orthorhombic Pb4La4Th5O20 (Cmcm, orthorhombic) by DFT-HSE06 → calculated direct gap Eg^dir 3.07 eV
tetragonal MgCd3Te4 (I-42m, tetragonal) by DFT-HSE06 → calculated direct gap Eg^dir 2.01 eV
tetragonal CsLiS (P4/nmm, tetragonal) by r2SCAN+rVV10 → calculated direct gap Eg^dir 2.78 eV
tetragonal CuMg4O5 (I4/m, tetragonal) by r2SCAN+rVV10 → calculated direct gap Eg^dir 0.85 eV
monoclinic Ta12MoO33 (C2, monoclinic) by DFT-HSE06 → calculated direct gap Eg^dir 4.17 eV, calculated electronic band gap Eg with SOC included 3.80 eV, crystallographic density Dx 7.32 g/cm3, energy relative to the most stable decomposition products -19 meV atom⁻¹
Al5SbAs4 (I-4) by DFT-HSE06 → calculated direct gap Eg^dir 2.36 eV
GeO2 (Ia-3) by DFT-HSE06 → calculated direct gap Eg^dir 5.01 eV; vs experiment: GeO2 (rutile, P42/mnm): band gap = 4.68 eV
monoclinic HgV2TeO8 (P2_1/c, monoclinic) by DFT-HSE06 → calculated direct gap Eg^dir 3.58 eV
orthorhombic SnGe2Si (Cmcm, orthorhombic) by DFT-HSE06 → calculated direct gap Eg^dir 0.31 eV, calculated electronic band gap Eg with SOC included 0.22 eV
triclinic BaFe2(P2O7)2 (P-1, triclinic) by DFT-HSE06 → calculated direct gap Eg^dir 4.17 eV, crystallographic density Dx 3.45 g/cm3, energy relative to the most stable decomposition products -21 meV atom⁻¹
Sr4IrO6 (R-3c) by DFT-HSE06 → calculated direct gap Eg^dir 1.44 eV
InAl3P4 (P-43m) by r2SCANh → calculated direct gap Eg^dir 2.52 eV, crystallographic density Dx 3.07 g/cm3, energy relative to the most stable decomposition products 12 meV atom⁻¹
triclinic PtIr6Sb6Te4S6 (P1, triclinic) by DFT-HSE06 → calculated direct gap Eg^dir 1.13 eV, calculated electronic band gap Eg with SOC included 0.94 eV
Na3TaO4 (C2/m) by DFT-HSE06 → calculated direct gap Eg^dir 6.36 eV
tetragonal Ba2Cu3O6 (P42_12, tetragonal) by DFT-HSE06 → calculated direct gap Eg^dir 1.86 eV
monoclinic CaLaAlSiN4 (P2_1, monoclinic) by DFT-HSE06 → calculated direct gap Eg^dir 3.30 eV, calculated electronic band gap Eg with SOC included 3.16 eV, crystallographic density Dx 4.55 g/cm3, energy relative to the most stable decomposition products 20 meV atom⁻¹